Compound  Space group  Case  Functional  Remark  Result
Mg14ZnGa  P-6m2  neutral Zn-on-Mg antisite (next to 1 Ga, 10 Mg and 1 Zn), 48-atom cell  HSE  -  density of states within about 0.4 eV of the Fermi level 0.322 states/eV per atom
Sr2SnSb2  P4/mbm, No. 127  (100)-oriented surface, d_slab = 8.2 Å  GGA-PBEsol  -  surface energy 0.57 J/m²
Sr2HgAsSb  Cmc21  (110) surface, 8.8 Å film  HSE  -  surface energy 0.69 J/m²
ordered Cd0.8Zn0.2Se0.2Te0.8  Cm, No. 8  -  HSE  -  calculated widest gap near the Fermi level 1.498 eV; calculated gap between filled and empty levels 1.498 eV
In2AlSb3  Cmc21, No. 36  -  HSE  doubtful: it includes the strain energy of another functional's geometry  energy of formation 0.01 eV per atom
FeTeO3F  P21/c  neutral O vacancy (site 1 of 3), 48-atom cell  HSE  not the ground state  calculated widest gap near the Fermi level 1.198 eV; calculated gap between filled and empty levels 1.008 eV; net spin moment of the cell 38 μB; largest spin moment on one atom 4.181 μB
FeCu2Co2Pt4  Cm, No. 8  -  GGA-PBEsol  -  net moment 0.86 μB per atom
AgCu3  P4/nmm  (100) surface, 5.5 Å film  r²SCAN  -  work function 4.41 eV
CrSeI  P21/m, No. 11  ultrathin sheet, 2-layer  r2SCAN+rVV10  -  cleavage energy 0.25 J/m²
La6ZnBi2  P-62m  -  r2SCAN+D3(BJ)  -  volume 32.4 Å³ per atom
Ti2SnN  R3m, No. 160  -  HSE12s  -  density of states within about 0.2 eV of the Fermi level 0.449 states/eV per atom; mean Fermi velocity 4.892 10⁵ m/s
V2Cr3  I4/mmm, No. 139  -  HSE  -  density of states within about 0.4 eV of the Fermi level 0.578 states/eV per atom
ordered InP0.5Sb0.5  Amm2, No. 38  (110)-oriented surface, d_slab = 3.6 Å  HSE  doubtful  work function 4.53 eV
TaAlSi  -  (0001) slab, ca. 11 Å thick, outermost aluminum exchanged for indium  DFT-LDA  -  work function 4.42 eV
Zr4OsRu3Fe4Sn4  P-43m  -  HSE  -  energy of mixing from ZrRuFeSn and ZrOsFeSn in the P-43m structure 3.944 meV/atom
SrIn2N2  P63/mmc, No. 194  -  r2SCAN+D3(BJ)+SOC  -  calculated band gap 0.70 eV
rhombohedral Sb2Te3  R-3m, No. 166  antimony-site mercury, sublattice concentration 1/14  r²SCAN  doubtful: it includes the strain energy of another functional's geometry  substitution energy 0.30 eV
Pd5BiSe2  I4/mmm, No. 139  ultrathin sheet, 3-layer  r2SCAN+SOC  -  work function 4.84 eV
ordered In2.5Al0.5NAs2  P3m1, No. 156  arsenic-site tin (site 1 of 4), sublattice concentration 1/12  PET-OMat-S (machine-learned potential)  -  substitution energy 1.22 eV
MgIn2Se4  I-42m  (101) surface, 10.3 Å film  HSE  -  surface energy 0.44 J/m²
TaMnPt2  I4/mmm, No. 139  -  r²SCAN  doubtful: it includes the strain energy of another functional's geometry  energy of formation -0.67 eV per atom
CrPd3Au2  P2/m, No. 10  palladium-site cobalt (next to 6 Au, 2 Cr and 4 Pd), sublattice concentration 1/12  HISS  -  density of states within about 0.4 eV of the Fermi level 0.239 states/eV per atom; spin polarisation near the Fermi level -5.15 %; net spin moment of the cell 2.882 μB; largest spin moment on one atom 3.716 μB
HfTi6SiC4  P-6m2, No. 187  titanium-site silver (site 2 of 3), sublattice concentration 1/24  PET-OMAD-S (machine-learned potential)  -  substitution energy 2.90 eV
K2IrBr6  Fm-3m  -  HSE  -  density of states within about 0.2 eV of the Fermi level 0.824 states/eV per atom